First-principles data

| Crystal | Symmetry | System | Method | Result |
|---|---|---|---|---|
| AuCuSn2 | Pmma | -3% uniaxial strain along [010] | PBE+rVV10L | density of states within about 0.2 eV of the Fermi level 0.366 states/eV per atom |
| YSc3InN5 | R3m | - | r2SCAN | lowest optical phonon at the zone centre (negative if imaginary) 90.94 cm⁻¹; mean electronic relative permittivity 8.906; long-wavelength refractive index (mean over directions) 2.984 |